First-principles data

When a Zn atom (bonded to 4 O at 1.91 to 2.08 Å) in In-Zn-O in the amorphous phase (In:Zn at. ratio 1:5) (sample 3, generated by quenching, no defect introduced) is calculated with HSE06 on r²SCAN geometries (remark: such values missed their lab check; a learned potential made the glass; the sign means little, as η is near 1), the ⁶⁷Zn quadrupolar coupling constant C_Q is 15.0 MHz.
We ran DFT-r2SCAN on a Zn atom (bonded to 4 O at 1.96 to 2.02 Å) in a-In–Ga–Zn–O with cation ratio In:Ga:Zn = 1:3:6 (sample 8, generated by quenching, no defect introduced) (remark: such values missed their lab check; a learned potential made the glass) and found that its ⁶⁷Zn quadrupolar coupling constant C_Q is 33.3 MHz and its electric field gradient asymmetry parameter is 0.31.